tetragonal GeSi₃ (P4̄m2), point defect Sr_Ge, chemically ordered alloy by DFT-HSE06 → distance between Sr and its nearest neighbor Si in the -2 charge state 3.01 angstrom, Δr(Sr) from the lattice site, q = -2 1.09 angstrom
silicon (Si), point defect Sr_Si by DD-RSH-CAM → distance between Sr and its nearest neighbor Si in the +1 charge state 2.81 angstrom, Δr(Sr) from the lattice site, q = +1 1.18 angstrom, distance between Sr and its nearest neighbor Si in the 0 charge state 2.82 angstrom, Δr(Sr) from the lattice site, q = 0 1.20 angstrom, distance between Sr and its nearest neighbor Si in the -1 charge state 2.95 angstrom, Δr(Sr) from the lattice site, q = -1 1.21 angstrom